Computed values

crystal; symmetry; functional; result
ZrRhPdAl; I-4m2; DFT-r2SCAN; volume 16.0 A^3/atom
LaNbO4 (lanthanum niobate); #141; DFT-r2SCAN; effective mass of electrons 1.20 m_e
Ti3SnO7; #11; r²SCAN shifted to the HSE06 gap; "n(589 nm) nearly ⊥ ab 2.47; refractive index n along [010] at λ = 589 nm 2.54; RI at 589 nm (vibration direction 3° from a) 2.59"
GdCo4B4; #137; DFT-r2SCAN; "shear modulus G 114 GPa; E-modulus 294 GPa; Poisson coefficient 0.29; ρ 8.29 g/cm³; modulus of hydrostatic compression 236 GPa; elastic anisotropy index Aᵁ 0.61"